First-principles data

DFT-r2SCAN run on SnGe₄Si₇ in Cm, +2.25% [010] uniaxial strain, lateral dimensions fixed finished: hole mass (harmonic mean over directions) = 0.160 m_e, energy relative to the unstrained cell = 5.643 meV/atom, uniaxial stress, positive in tension = 3.565 GPa
DFT-PBE run on gallium aluminum arsenide (Ga₂AlAs₃) in Cm finished: hole mass (harmonic mean over directions) = 0.129 m_e